{"formula": "neutral complex [Mg(C2O4)(H2O)4] in water", "case": "octahedral, singlet, ligand bound by 2 carboxyl O; ligand, in any protonation state: oxalate", "xc": "ωB97M-V/SMD//B3LYP-D4 with no outer waters", "WBI of the Mg–O bond to the ligand's carboxyl group": 0.10, "WBI for the Mg–O_water bond": 0.09}